## calcium indium sulfide CaIn$_2$S$_4$ in #160
r2SCAN+D3(BJ) results
average electron effective mass: 0.22 m0